DFT results

r2SCAN run on K2Nb3Se6Tc3 (P-6, no. 174) finished: theoretical Eg^dir = 0.83 eV
HSE06 run on ClCuHgS (Pmma, no. 51) finished: theoretical Eg^dir = 2.16 eV
HSE06 run on LiBeN (Pnma) finished: theoretical Eg^dir = 2.98 eV
r²SCANh run on Ba3MgTi2O8 (P-3m1) finished: theoretical Eg^dir = 5.98 eV, crystal density = 5.08 g cm⁻³, decomposition energy (negative if stable) = 30 meV/atom